DFT results

- rhombohedral Br6Li2Re in R-3: rVV10 (remark: not the ground state; doubtful) electron effective mass 1.74 m_e
- β-divanadium nitride in P-31m: PBEsol+DMFT largest lasting moment of a d shell in the paramagnet 0.137 μB, largest instantaneous moment of a d shell 1.806 μB, mass enhancement of the quasiparticles 1.294
- monoclinic C3Mo2W in Cm: r2SCAN+SOC formation energy -0.2 eV/atom
- rhombohedral Ca4GeSi in R-3m: r²SCAN formation energy -0.6 eV/atom